Calculated properties

A neutral missing niobium atom in W<sub>2</sub>Nb (space group I4/mmm) (27-atom supercell at -1.6% equibiaxial strain parallel to (001), Nb-rich growth conditions) was studied in PET-OMAD-S (machine-learned potential), where its formation energy E<sub>f</sub> equals 4.16 eV. Within GGA-PBEsol, a neutral Ti vacancy (site 1 of 2) in La2Ti2SiO9 (space group C2/m) (28-atom cell) is found to have a total magnetization of the cell of 4 μ_B and a largest single-site spin moment (m<sub>max</sub>) of 0.537 μ_B.